Computed values

MnO<sub>4</sub>V (Cmcm) by r2SCAN+U => ω<sub>max</sub>(Γ) without LO-TO splitting 971 cm^-1, ratio of strongest-line to total infrared intensity (I<sub>max</sub>/I<sub>tot</sub>) 39 %, integrated molar absorption coefficient of the strongest IR line 2049 km/mol per formula unit, total integrated infrared absorption intensity per unit volume 74.86 km/mol per Å³, frequency of the most intense IR-active mode 627 cm^-1